First-principles data

monoclinic zirconia (#14), fluorine-fluorine pair (F<sub>i</sub>–F<sub>O</sub>), charge +1, spin 1/2, on the O site with 3 Zr at a mean 2.09 Å, about C1 symmetry, nucleus: Zr with 7 O at 2.06 to 2.32 Å and 1 F at 2.18 Å, 2.24 Å from the atom with the most spin / DD-PBE0 on HSE06 geometries / ⁹¹Zr nuclear quadrupole coupling constant (NQCC): -26.4 MHz / net spin within the atom's Voronoi cell: -0.005 electrons